DFT results

| compound | space group | case | method | remark | result | expt. |
|---|---|---|---|---|---|---|
| LiNbO3-type lithium tantalate | - | neutral missing O atom (V_O), simulation box of 40 atoms | PBE | - | average outward displacement of the defect's nearest neighbors 0.029 Å; greatest distance moved by any host atom 0.117 Å | - |
| hexagonal tantalum niobium nitride (Ta2NbN3) | No. 190 | (10-10) facet, 13.6-Å-thick slab | r²SCAN | doubtful: it includes the strain energy of another functional's geometry | surface energy γ 3.3 J m⁻² | - |
| tetragonal Mg-Ru-Sn compound MgRuSn4 | No. 140 | neutral Mg interstitial (Mg_i), 24-atom simulation cell, with respect to the elemental phases | PBEsol | doubtful: it includes the strain energy of another functional's geometry | formation energy E_f 1.9 eV | - |
| (100)-oriented orthorhombic copper diselenide surface | No. 58 | 10.0-Å-thick slab | PBE | doubtful: it includes the strain energy of another functional's geometry | surface energy γ 0.3 J m⁻² | - |
| (10-10)-oriented 6H-zinc sulfide surface | - | 4.4-Å-thick slab | SevenNet-0 (machine-learned potential) | - | surface energy γ 0.7 J m⁻² | - |
| MgZnGe2O6 | R3 | - | SevenNet-l3i5 (machine-learned potential) | - | shear modulus (VRH average) 70.55 GPa; Hill Young's modulus E_H 184.7 GPa; C11 316.4 GPa; C12 133.6 GPa; C13 78.58 GPa; C33 254.6 GPa | - |
| (11-20)-oriented trigonal In2PSb surface | No. 156 | 4.4-Å-thick slab | PBE | - | surface energy γ 0.3 J m⁻² | - |
| CuPt-ordered Ga2PAs | R3m | (11-20) surface, 3.9 Å film | PBEsol | - | EA 3.8 eV | - |
| Al6Se5S | Cm | neutral Se vacancy (site 1 of 5), 36-atom cell, from the pure elements | PBE+D3(BJ) | - | formation energy E_f 3.1 eV | - |
| (11-20)-oriented trigonal Al2PAs surface | No. 156 | 11.9-Å-thick slab | PBE+D3(BJ) | - | ionization potential 5.5 eV | - |
| triclinic Sn3Si2GeO12 | No. 1 | - | PBE | - | atomic volume 16 Å^3/atom | - |
| demicheleite-(I) (bismuth sulfoiodide) | No. 62 | Hf atom occupying a Bi lattice site (Hf_Bi), 1-in-8 replacement | r2SCAN+D3(BJ) | - | theoretical maximum bandgap in the neighbourhood of the Fermi energy 2.029 eV; theoretical energy gap between occupied and unoccupied states 0.000 eV | undoped BiSI (Pnma): optical gap 1.58 eV (light polarised E perpendicular to c) |
| HfTiO4 | P21/m | neutral O vacancy (next to 2 Hf and 1 Ti), 24-atom cell, from the pure elements | PBE | - | formation energy E_f 5.3 eV | - |
| Zn2SSe | P63mc | - | PBE | - | a 3.951 Å; c lattice constant 12.94 Å; mass per unit volume 4.591 g/cm³; ⟨d_NN⟩ 2.392 Å; shortest interatomic contact 2.361 Å | - |
| LiInO2 | R-3m | (11-20) surface, 7.9 Å film | r²SCAN | - | ionization potential 5.5 eV | - |
| hexagonal strontium aluminum nitride (Sr3AlN3) | No. 176 | (0001) facet, 5.3-Å-thick slab | PBEsol | - | theoretical E_g 0.7 eV | - |
| trigonal NbTi2CN2 | No. 156 | neutral missing Ti atom (V_Ti) (next to 6 N), simulation box of 24 atoms | WC | - | D(E) averaged from about 0.4 eV below to about 0.4 eV above E_F 0.337 states/eV per atom | - |
| rhombohedral Ge3Si5 | No. 160 | - | HSEsol | - | theoretical maximum bandgap in the neighbourhood of the Fermi energy 0.872 eV; theoretical energy gap between occupied and unoccupied states 0.872 eV | - |
| AgAl | R-3m | (11-20) surface, 7.3 Å film | PBEsol | - | ⟨d_NN⟩ 2.717 Å; slab thickness between the outermost nuclei 5.775 Å; shortest interatomic contact 2.686 Å | - |
| WMoPt3Al7 | P312 | Ga substituting for Pt (site 2 of 3), 11.1% Ga | r²SCAN | - | a 4.968 Å; c lattice constant 8.453 Å; average nearest-neighbor distance at the 12-coordinate dopant site 2.776 Å; per-atom volume change ΔV/V_0 0.594 % | - |
| trigonal molybdenum mononitride | No. 159 | O atom occupying a N lattice site (O_N) (site 2 of 2), 1-in-16 replacement | r²SCAN | - | substitution energy -1.3 eV | - |
| Cd2PCl | P3m1 | sheet, 2 layers | PBEsol+D3 | doubtful | work function φ 4.2 eV | - |
| trigonal Pt2Sn2S2SbSe5 | No. 156 | pair in the middle configuration | LDA | doubtful: it includes the strain energy of another functional's geometry | energy change ΔE on forming the pair from isolated defects 0.975 eV | - |
| tetragonal potassium lanthanum titanium oxide (KLaTi2O6) | No. 121 | - | PBE | without LO-TO splitting | highest phonon wavenumber at q = 0 (without LO–TO splitting) 768 1/cm | - |